r2SCAN predicts that a (211) slab of Be<sub>8</sub>HgCd<sub>7</sub>Si<sub>16</sub>As<sub>32</sub> (space group No. 82) has a surface energy γ of 0.76 J/m².
r2SCAN gives a (100) slab of orthorhombic lanthanum orthochromite a surface energy γ of 1.57 J/m².
r2SCAN+rVV10 predicts that the (311) surface of CdAl2Se4 (space group Fd-3m) has a surface energy γ of 0.60 J/m².
r2SCAN predicts that a (111) slab of Ni<sub>8</sub>Si<sub>2</sub>P (space group No. 12) (spin polarization neglected) (remark: perhaps lowered by a distortion) has a surface energy γ of 2.15 J/m².
r2SCAN+rVV10 predicts that a (100) slab of Ca<sub>3</sub>Ga<sub>2</sub>P<sub>4</sub> (space group No. 15) has a surface energy γ of 0.83 J/m².
r2SCAN gives a (10-4) slab of TiW<sub>2</sub>O<sub>8</sub> (space group No. 13) a surface energy γ of 0.44 J/m².
r2SCAN predicts that a (11-20) slab of Er<sub>2</sub>Ni<sub>12</sub>Ge<sub>7</sub> (space group No. 174) (spin polarization neglected) has a surface energy γ of 1.73 J/m².
r2SCAN+rVV10 predicts that a (1-11) slab of antimony(III) azide (Sb(N<sub>3</sub>)<sub>3</sub>) (space group No. 2) has a surface energy γ of 0.24 J/m².
r2SCAN predicts that the (13-1) surface of W3Al2GeSi3 (space group C2) has a surface energy γ of 2.06 J/m².
r2SCAN gives the (111) surface of CaAu2Si (space group Pnma) (remark: perhaps lowered by a distortion) a surface energy γ of 0.79 J/m².
r2SCAN gives a (110) slab of L12 LaPd<sub>3</sub> a surface energy γ of 1.35 J/m².
r2SCAN+rVV10 predicts that a (210) slab of PdP<sub>4</sub>F<sub>12</sub> (space group No. 217) has a surface energy γ of 0.11 J/m².